Simulation summary

Task: estimate the r2SCAN-D4//ωB97X-D3(BJ) result for the gas-phase abstraction pathway from TaI5 + CH3 to TaI4 + CH3I (remark: the same calculation in ωB97M-V missed its lab check on transition metals' reaction enthalpies; strong spin-orbit coupling is left out).
Answer: 298 K reaction enthalpy -39.4 kJ/mol

Q: What does HSE06+D3(BJ) + transition-state theory with a kT/h prefactor give for a near-interfacial O vacancy in the am-Al2O3/SnO(001) heterostructure (1.1 Å into the amorphous Al2O3 from interface 1, total charge +1, reaction: H in the O vacancy → the vacancy + H on a nearby anion) (remark: one path at one site in one model; not checked against measurements)?
A: The log₁₀ of the forward reaction rate (s⁻¹) including zero-point energy at 125 °C is -12.3, the log₁₀ of the forward reaction rate (s⁻¹) including zero-point energy at 400 °C is -1.7, the common logarithm of the zero-point-corrected back-reaction rate in s⁻¹ at 125 °C is -5.2 and the common logarithm of the zero-point-corrected back-reaction rate in s⁻¹ at 400 °C is 2.4.

Task: estimate the HSE06 result for Co in an interstitial position in wurtzite zinc monoxide (using elemental reference phases for the atomic chemical potentials) (remark: a lower state may be missing; a hybrid suits this metal reservoir poorly; not checked against measurements).
Answer: defect formation energy with E_F halfway between the VBM and CBM 0.73 eV, ground-state defect charge for E_F − E_V = E_g/2 2 e, defect formation energy at the valence band maximum (q = +2) -1.82 eV and defect formation energy at the valence band maximum (q = +1) 0.54 eV

Q: What does scalar-relativistic PBE0 give for a neutral I atom interacting with a neutral Xe atom in vacuum (lowest-energy state found, with respect to the isolated atoms) (remark: not checked against measurements)?
A: The interaction energy at a separation of 2.4 Å is 2.874 eV, the interaction energy at a separation of 2.6 Å is 1.318 eV, the interaction energy at a separation of 2.8 Å is 0.547 eV, the interaction energy at a separation of 3 Å is 0.186 eV, the interaction energy at a separation of 3.25 Å is 0.012 eV and the interaction energy at a separation of 3.5 Å is -0.033 eV.

Q: What does r2SCAN+rVV10//rev-vdW-DF2 give for the reaction H2* + Cl* → HCl* + H* on Ir(111) precovered with 5.8 I per nm² (1.03 nm² cell) (remark: the same calculation in rev-vdW-DF2 missed its lab check on clean surfaces' barriers; an adsorbed state may be short-lived; only a state on top of the layer, and a chemisorbed one may have been missed)?
A: The E_a relative to separately adsorbed reactants is 0.55 eV.

Task: estimate the rev-vdW-DF2 result for the splitting of an AlCl adsorbate into aluminum and chlorine adatoms on the Al3Ta(110) face terminated by its aluminum layer (remark: the saddle is mainly another motion than the bond's breaking).
Answer: TS Al···Cl distance (bond cleavage) 2.26 Å, transition-state imaginary-mode wavenumber with immobile slab atoms, sign dropped 50 cm-1, net atomic Bader charges summed over the adsorbate in the transition state -0.33 e and ΔE_ZPE‡ for the forward reaction -0.02 eV

Q: What does r²SCAN give for a Zn atom (neighbours O at 1.93, 1.93, 1.99 and 2.04 Å; nearest metal Zn at 2.69 Å; 2.54 Å from the defect) at interstitial H (charge 0; as H on metal; nearest metals Zn at 1.7 Å, Zn at 2.1 Å, Zn at 2.5 Å, Zn at 2.8 Å and Zn at 3.1 Å) in non-crystalline In-Zn oxide of metal composition In:Zn = 1:3 (remark: a learned potential made the glass; the structure isn't a minimum in HSE06; the isotropic part lacks core polarization; this form is never the stable one in HSE06)?
A: The zinc-67 isotropic hyperfine constant is -8.7 MHz, the ⁶⁷Zn hyperfine principal value (smallest in magnitude) is -7.8 MHz, the zinc-67 principal hyperfine parameter A of intermediate magnitude is -8.7 MHz and the ⁶⁷Zn HFC tensor principal value of greatest magnitude is -9.8 MHz.

Task: estimate the HSE06 result for an O vacancy near the interface of amorphous SiO2 on amorphous InGaZnO4 (model 2) (2.3 Å into the amorphous InGaZnO4 from interface 1, at a site bonded to 1 Ga + 1 In + 1 Zn) (remark: one site in one model).
Answer: net spin magnetic moment in charge state +1 1 Bohr magnetons, shortest distance between neighbouring atoms across the vacancy, Zn-In, charge state +1 2.95 Å and Hirshfeld spin population of the most spin-polarized atom, In, charge state +1 0.28 Bohr magnetons

Q: What does r2SCAN-D4/SMD//B3LYP-D4 give for water attack facilitated by H2SO4(aq) on the SiN_x model cluster Si(NH2)3-N(SiH3)2 with rupture of the Si–N bond (3 extra explicit H2O, [preassociated etchant] = 1 M, associative mechanism) (remark: this method missed its lab check; the change with temperature is unreliable; probably overstates the barrier, as another protonated group would leave first; ωB97M-V's Si-N barriers are far below those from measured etch rates)?
A: The log10 of the per-bond transition state theory rate in s⁻¹ at 80 °C with 1 M preformed etchant complex is 0.8 and the log10 of the per-bond transition state theory rate in s⁻¹ at 160 °C with 1 M preformed etchant complex is 3.0.

Task: estimate the vdW-DF2 result for Ti(NMe2)4 adsorbed on bare cubic TaN(100), distorted (coverage 0.65 per nm², intact) (remark: partly dissociated, with a bond stretched by over 18%; the thin slab distorts; the surface is metastable, as it has a lower form).
Answer: shortest adsorbate–surface Ti–N distance 2.01 Å

Task: estimate the DD-PBE0 on r2SCAN geometries result for Ir_i in amorphous Al2O3 (in charge state +3, E_F = (E_VBM + E_CBM)/2, averaged over the most favourable site per cell) (remark: not checked against measurements; a learned potential made the glass; the glass settled further in some cells).
Answer: solution energy with a gas-phase Ir atom as reference -1.87 eV

Q: What does r2SCAN+rVV10 give for P42/nmc-phase HfO2 whose cation sites are 6.25% Al and whose O sites are 1.56% vacant, the vacancies compensating the dopant (coherent with the (111) plane of the polar phase at +2% biaxial strain, in its own most stable orientation, one SQS supercell (Hf30Al2O63)) (remark: this method missed its lab check; the tetragonal cell is distorted, and is tetragonal only on average)?
A: The ΔE relative to the polar Pca2_1 film is 25.4 meV per formula unit.

Q: What does ωB97M-V//r2SCAN+rVV10 give for the reaction Co(CH3CN)* + CH3CN(g) → Co(CH3CN)2* at a top Co atom (originally bonded to 5 Cl) on CoCl2(10-14) (1.49 nm² supercell) (remark: not checked against measurements)?
A: The ligand uptake energy (negative = exothermic) is -0.59 eV.

Task: estimate the ωB97M-V//PBE0-D3(BJ) result for the gas-phase reaction CoBr3 → CoBr2 + Br (remark: unsure, as CCSD(T) disagrees).
Answer: bond strength as the dissociation enthalpy at T = 298 K 95.1 kJ/mol, Gibbs free energy change of the reaction at 298 K and 1 bar 61 kJ/mol, Gibbs free energy change of the reaction at 500 K and 1 bar 38 kJ/mol and Gibbs free energy change of the reaction at 700 K and 1 bar 14 kJ/mol

Task: estimate the B3LYP-D4/C-PCM with 12 explicit outer waters result for [Zn(HO2)(H2O)5]⁺(aq) (octahedral, singlet, ligand bound by 1 O, protonated at O; ligand, in any protonation state: peroxide).
Answer: mean zinc–ligand oxygen bond length 2.069 Å, ⟨r(Zn–OH2)⟩ 2.158 Å, total number of HBs donated to the outer solvating waters 10 and count of accepted hydrogen bonds from outer-sphere water 5

Q: What does LAK on r2SCAN geometries give for an O atom (bonded to 3 Ga at 1.81 to 2.05 Å) in amorphous Ga2O3 (defect-free, quenched sample 1) (remark: such values missed their lab check; a learned potential made the glass)?
A: The ¹⁷O quadrupole coupling C_Q (eQV_zz/h) is 5.07 MHz.

Task: estimate the rev-vdW-DF2 result for an adlayer of TiCp on Si-terminated TiSi(210) (axes b < c < a) (0.97 nm² cell) (remark: not checked against measurements; the program warned about an electronic state).
Answer: mean reaction energy per adsorbate for forming the adlayer from Ti(s), CH4(g) and H2(g), at 3.1 nm⁻² 4.19 eV

Q: What does r²SCAN give for O vacancy near the amorphous Al2O3/amorphous In3GaZn2O8 interface (5.1 Å into the amorphous Al2O3 from interface 2, total charge +1, reaction: H in the O vacancy → the vacancy + H on a nearby anion) (remark: one path at one site in one model; not checked against measurements)?
A: The ΔE‡ (forward) is 2.21 eV, the reverse barrier is 0.66 eV and the energy of the final state relative to the initial state is 1.55 eV.

Q: What does r²SCAN give for an In atom (bonded to 5 O and 1 H; to 5 O without the defect; 2.04 Å from the defect) at interstitial H (charge -1; as H on metal; nearest metals In at 1.9 Å, In at 2.0 Å, Ga at 2.8 Å, Ga at 3.2 Å and In at 3.4 Å) in non-crystalline In-Ga oxide of metal composition In:Ga = 3:1 (remark: such values missed their lab check, which had only other elements; a learned potential made the glass; usually not the lowest form at this charge)?
A: The C_Q (e²qQ/h) of ¹¹⁵In is -165 MHz and the electric field gradient asymmetry parameter is 0.55.

Q: What does LAK on r2SCAN geometries give for an O atom (bonded to 2 In and 1 Ga; 3.67 Å from the defect) at interstitial H (charge +1; as a hydroxyl; nearest metals In at 2.3 Å, Zn at 2.5 Å, In at 2.6 Å, Zn at 3.0 Å and In at 3.1 Å) in amorphous oxide with a metal composition of In:Ga:Zn = 2:1:3 (remark: such values missed their lab check; a learned potential made the glass)?
A: The ¹⁷O quadrupole coupling C_Q (eQV_zz/h) is 5.18 MHz.

Task: estimate the transition-state theory with Eckart tunneling on PBE0-D3(BJ)//ωB97X-D3(BJ) result for the gas-phase silylation MoHCp(CO)3 + SiH4 → Mo(SiH3)Cp(CO)3 + H2 (remark: not checked against measurements; part of the path wasn't followed, so the barrier may be higher).
Answer: log₁₀[k_∞(100 °C)/(cm³ molec⁻¹ s⁻¹)] -37.2, log₁₀[k_∞(200 °C)/(cm³ molec⁻¹ s⁻¹)] -32.0, log₁₀[k_∞(300 °C)/(cm³ molec⁻¹ s⁻¹)] -28.6 and log₁₀[k_∞(400 °C)/(cm³ molec⁻¹ s⁻¹)] -26.1

Q: What does DD-PBE0 on r2SCAN+rVV10 geometries give for Ca-doped BaTiO3 perovskite (7 Ca replacing Ba per 8 f.u.) (one quasi-random cell, stress-free, space group Pm) (remark: not checked against measurements)?
A: The calculated bandgap is 4.01 eV.

Q: What does ωB97M-V//ωB97X-D3(BJ) give for the gas-phase dissociation Cu(acac)(OH2)⁺ → Cu(OH2) + acac⁺ (rearranged) (acac: acetylacetonato) (remark: not checked against measurements; the double hybrid and the other functionals disagree; a structure keeps a stray imaginary mode)?
A: The E_diss at 0 K is 5.43 eV.

Q: What does detailed balance with unit sticking on rev-vdW-DF2 give for CH3CH2C(O)CHCHCCH adsorbed on Mo(110) (remark: this method missed its lab check on binding energies)?
A: The log10(k_des/s⁻¹) at 200 °C is -45.5, the log10(k_des/s⁻¹) at 300 °C is -33.9 and the log10(k_des/s⁻¹) at 400 °C is -25.8.

Task: estimate the rev-vdW-DF2 result for the reaction Al(CH3)2Cl* → Al(CH3)2* + Cl* on Al-terminated Al3Ti(110) (remark: this method missed its lab check; an adsorbate has partly split; only an estimate, as no saddle converged; the top lies below the separated reactants or products).
Answer: forward activation barrier from the adsorbed reactant -0.05 eV

Task: estimate the transition-state theory on rev-vdW-DF2//r2SCAN+rVV10 result for the reaction N-AlMeCl* + NH3 → N-AlCl(NH2)* + CH4 (co-reactant's ligand exchange; following N-H* + AlMe2Cl → N-AlMeCl* + CH4; the grafted Al is bonded to one N and one NH2 of the surface) on AlN(10-10) surface terminated by one NH2 per top-layer Al and one H per top-layer N (0.93 nm² supercell) (remark: r2SCAN+rVV10 missed its lab check on barriers).
Answer: base-10 logarithm of the per-site rate (s⁻¹, per free site) of barrier crossing from the gas at 1 Torr and 100 °C -12.6, base-10 logarithm of the per-site rate (s⁻¹, per free site) of barrier crossing from the gas at 1 Torr and 200 °C -9.3, base-10 logarithm of the per-site rate (s⁻¹, per free site) of barrier crossing from the gas at 1 Torr and 300 °C -7.2, base-10 logarithm of the per-site rate (s⁻¹, per free site) of barrier crossing from the gas at 1 Torr and 400 °C -5.7, log10(k/s⁻¹) from the adsorbed state at 100 °C -5.9 and log10(k/s⁻¹) from the adsorbed state at 200 °C -1.9

Task: estimate the r2SCAN molecular dynamics result for the recoil ejection of O from the surface of (101) face of low-cristobalite SiO2 carrying 4.9 F atoms per nm² (O atom 1.42 Å below the topmost atom, with 2 O-Si bonds to the surface, 11.92 eV recoil along the outward surface normal, 1.63 nm² cell, 0 K, single trajectory).
Answer: force pulling the O atom back toward the surface at 4.61 fs 6.33 eV/Å, force pulling the O atom back toward the surface at 10.01 fs 8.06 eV/Å, force pulling the O atom back toward the surface at 17.61 fs 4.59 eV/Å, force pulling the O atom back toward the surface at 26.79 fs 1.81 eV/Å, force pulling the O atom back toward the surface at 41.49 fs 1.15 eV/Å and force pulling the O atom back toward the surface at 62.49 fs 0.52 eV/Å

Task: estimate the transition-state theory with Eckart tunneling on ωB97M-V//ωB97X-D3(BJ) result for the gas-phase abstraction Pt(MeCp)(CH3)3 + CH3 → Pt(cyclo[C(CH2)CHCHCHCH])(CH3)3 + CH4 (remark: not checked against measurements).
Answer: log₁₀[k_∞(100 °C)/(cm³ molec⁻¹ s⁻¹)] -18.5, log₁₀[k_∞(200 °C)/(cm³ molec⁻¹ s⁻¹)] -17.5, log₁₀[k_∞(300 °C)/(cm³ molec⁻¹ s⁻¹)] -16.8 and log₁₀[k_∞(400 °C)/(cm³ molec⁻¹ s⁻¹)] -16.3

Q: What does r²SCAN give for a Sb-on-Al substitution in YAG (yttrium aluminium garnet) (Ia-3d, no. 230) (Wyckoff 16a site, 6-fold coordinated by O, mean neighbour distance 1.92 Å)?
A: The shortest Sb–O bond length, q = +2 is 1.96 Å and the off-center displacement of Sb (charge state +2) is 0.00 Å.

Q: What does r²SCAN give for InAs (F-43m) with Si on 3.12% of the As sites (5.6×10²⁰ cm⁻³) (periodic array of neutral dopants, at the undoped r2SCAN+rVV10 lattice, no spin-orbit coupling) (remark: the same calculation in HSE06 missed its lab check)?
A: The calculated E_g(charged) − E_g(neutral) for the undoped host with as many holes in jellium is 0.010 eV, the optical bandgap increase of the undoped host with as many holes in a homogeneous neutralizing background is 0.405 eV, the conductivity effective mass of the undoped host with an equal hole concentration in jellium is 0.476 m0 and the bare plasma energy of the undoped host with the same number of holes in jellium is 1.27 eV.

Task: estimate the RPBE result for O2/Al(111), clean surface (coverage 0.91 per nm², reacted: split into 2 × O (on Al), 1 O-O bond opened) (remark: the same calculation in r2SCAN+rVV10 missed its lab check).
Answer: ΔE_ads, reactive, from the gas phase (exothermic < 0) -8.21 eV

Task: estimate the r2SCAN+rVV10//rev-vdW-DF2 result for CHCCHCHC adsorbed on W(110) (remark: the same calculation in rev-vdW-DF2 missed its lab check).
Answer: E_f (vs. CH4(g), H2(g)) 3.12 eV